Computed values

Within PBEsol, perovskite BaTiO<sub>3</sub>:La,Ga (4 La_Ba + 4 Ga_Ti per 8 f.u.) (single SQS, unstressed, space group Cc (No. 9)) (remark: not checked against measurements) is found to have a lowest Γ-point optical phonon frequency (40-atom cell, no LO-TO splitting) of 61 cm-1 and a highest long-wavelength optical phonon frequency (40-atom cell, no longitudinal-transverse splitting) of 773 cm-1.